Task: estimate the HSE06+rVV10 on r2SCAN+rVV10 geometries result for one Li atom on free-standing monolayer graphene with a single C vacancy at 2% biaxial stretching (remark: the same calculation in r2SCAN+rVV10 missed its lab check).
Answer: adsorption energy at the most stable site, relative to the isolated atom (positive = bound) 3.17 eV and energy of the transition state for crossing the sheet, with the free atom as zero -0.82 eV

Task: estimate the RPBE on rescaled r2SCAN geometries result for the Si-F complex (substitutional Si and off-center substitutional F on two Al sites) in aluminium (Al) (Fm$\bar{3}$m) (3.34 Å pair in a 108-site cell, parent sites 4.88 Å apart, 2 host atoms common to both first shells, F–Al coordination number 3) (remark: the same calculation in r2SCAN missed its lab check on indium's pairs in Cu and Ag; takes r2SCAN's k-mesh correction, which is too large for this functional; may include binding to the vacancy beside F).
Answer: E$_{b}$ (positive if bound) -0.002 eV

Q: What does rev-vdW-DF2 on r2SCAN+rVV10 geometries give for single Ni adatom on freestanding single-layer h-BN with an B-centred tetravacancy (central B and its three neighbours removed) (remark: the same calculation in r2SCAN+rVV10 missed its lab check)?
A: The adsorption energy at the most stable site, relative to the isolated atom (positive = bound) is 3.98 eV and the energy at the most stable site relative to an adatom on the pristine sheet is -2.87 eV.

Q: What does rev-vdW-DF2 on r2SCAN+rVV10 geometries give for Pb/1H-WS$_{2}$ monolayer with one upper-face S monovacancy (one Pb atom, no substrate) (remark: the same calculation in r2SCAN+rVV10 missed its lab check)?
A: The adsorption energy at the most stable site, relative to the isolated atom (positive = bound) is 2.88 eV, the energy of the transition state for crossing the sheet, with the free atom as zero is 5.63 eV, the energy at the most stable site relative to an adatom on the pristine sheet is -1.88 eV and the energy change from an adatom on the pristine sheet to the transition state for crossing the sheet is 6.63 eV.

Task: estimate the HSE06+rVV10 on r2SCAN+rVV10 geometries result for Sn single atom + V_S(top) in free-standing 1T-ZrS$_{2}$ monolayer (remark: the same calculation in r2SCAN+rVV10 missed its lab check).
Answer: adsorption energy at the most stable site, relative to the isolated atom (positive = bound) 3.09 eV, energy of the transition state for crossing the sheet, with the free atom as zero 0.19 eV, energy at the most stable site relative to an adatom on the pristine sheet -0.76 eV and energy change from an adatom on the pristine sheet to the transition state for crossing the sheet 2.52 eV

Q: What does RPBE on r2SCAN+rVV10 geometries give for single Ta atom on freestanding monolayer 1H-WSe$_{2}$ with one W and three adjacent Se atoms removed from the upper face (remark: the same calculation in r2SCAN+rVV10 missed its lab check)?
A: The adsorption energy at the most stable site, relative to the isolated atom (positive = bound) is 8.82 eV, the energy of the transition state for crossing the sheet, with the free atom as zero is -8.08 eV, the energy at the most stable site relative to an adatom on the pristine sheet is -7.63 eV and the energy change from an adatom on the pristine sheet to the transition state for crossing the sheet is -6.89 eV.

Task: estimate the r²SCAN result for the substitutional Si-S pair (both on Cu sites) in copper (Cu) (Fm$\bar{3}$m) (108-site supercell, 3.09 Å apart, on lattice sites 2.53 Å apart, sharing no host neighbours) (remark: this method missed its lab check on indium's pairs in Cu and Ag).
Answer: E$_{b}$ (positive if bound) -0.111 eV

Q: What does RPBE on r2SCAN+rVV10 geometries give for Y adatom on a free-standing 1T-TiS$_{2}$ monolayer with a nearest-neighbour S divacancy across the layer, one vacancy in the top and one in the bottom face (remark: the same calculation in r2SCAN+rVV10 missed its lab check; includes a lasting relaxation of the sheet; the empty opening is metastable)?
A: The adsorption energy at the most stable site, relative to the isolated atom (positive = bound) is 5.16 eV, the energy of the transition state for crossing the sheet, with the free atom as zero is -4.12 eV, the energy at the most stable site relative to an adatom on the pristine sheet is 0.65 eV and the energy change from an adatom on the pristine sheet to the transition state for crossing the sheet is 1.68 eV.